amorphous InGaZnO4, O atom (neighbours Zn at 1.88 Å (which has 4 O), Zn at 1.98 Å (3 O), Zn at 2.04 Å (4 O), In at 2.49 Å (6 O); 2.61 Å from the defect) at an O vacancy holding one H (charge +1; as H on metal; the missing O was bonded to 1 In and 3 Zn; nearest metals Zn at 1.8 Å, Zn at 2.0 Å, In at 2.2 Å, Zn at 2.6 Å and Ga at 3.3 Å) by LAK on r²SCAN geometries (remark: such values missed their lab check; a learned potential made the glass) → C_Q (e²qQ/h) of ¹⁷O -1.62 MHz, EFG asymmetry parameter η 0.39